Computed values

ωB97M-V//ωB97X-D3(BJ) run on gas-phase reaction HfCl4 + SiF(OSiH3)3 → HfCl3F + SiCl(OSiH3)3, second reactant: a molecular model of a fluoride; surface modeled: silica (remark: not checked against measurements) finished: Gibbs energy of reaction at 100 °C and 1 bar = 19.1 kJ/mol, Gibbs energy of reaction at 200 °C and 1 bar = 17.3 kJ/mol, Gibbs energy of reaction at 300 °C and 1 bar = 15.4 kJ/mol, Gibbs energy of reaction at 400 °C and 1 bar = 13.6 kJ/mol
ωB97M-V//ωB97X-D3(BJ) run on gas-phase protolysis Pt(MeCp)(CH3)3 + H2O2 → Pt(MeCp)(CH3)2(OOH) + CH4 (remark: this method missed its lab check on transition metals' reaction enthalpies) finished: Gibbs energy of reaction at 100 °C and 1 bar = 7.2 kJ/mol, Gibbs energy of reaction at 200 °C and 1 bar = 9.8 kJ/mol, Gibbs energy of reaction at 300 °C and 1 bar = 12.4 kJ/mol, Gibbs energy of reaction at 400 °C and 1 bar = 15.0 kJ/mol